Calculated properties

PBEsol0 predicts that As_{S} (next to 2 Hg and 2 Zn) in ordered Cd0.4Hg0.4Zn0.2S in I-4m2, no. 119 (doped with 20% arsenic) (remark: doubtful) has a total spin moment per cell of 0.333 μ_B and a max. atomic spin moment m_s of 0.182 μ_B.
SOGGA gives TiNi5 in Cmmm, no. 65 a density of states within about 0.4 eV of the Fermi energy of 1.099 states/eV per atom.